Calculated properties

Within PBEsol+D3(BJ), Cd5SSe4 (space group No. 160) is found to have a hole mass (harmonic mean over directions) of 0.167 m_e.
Pb2Zn3S3Se2 (space group R3m) was studied in GGA-PBEsol, where its hole mass (harmonic mean over directions) equals 0.498 m_e.
Within r²SCAN, Na2MoO2S2 (space group No. 15) (remark: doubtful) is found to have a hole mass (harmonic mean over directions) of 1.642 m_e.
Within PBEsol+D3(BJ), Cs4AuLiAs2 (space group No. 12) (remark: doubtful) is found to have a hole mass (harmonic mean over directions) of 0.911 m_e.